First-principles data

compound  space group  functional  highest zone-centre phonon wavenumber with the longitudinal-optical (LO) correction [cm⁻¹]
CaCo2O4  I41/a, #88  r²SCAN+U, with HSE06's ε∞  742